evGW0@r²SCAN run on As2BrIZn4 (I-4) finished: computed direct band gap = 2.495 eV